Calculated properties

TiVAl (space group P6_3/mmc) was studied in DFT (r2SCAN), where its abs(C_Q) for V equals 6.09 MHz, its highest nuclear quadrupole resonance frequency of vanadium equals 1.31 MHz, its aluminum electric field gradient (V_zz) equals 1.47 ×10²¹ V/m², its η_Q(Al) equals 0.00, its abs(C_Q) for Al equals 5.20 MHz and its highest nuclear quadrupole resonance frequency of aluminum equals 1.56 MHz.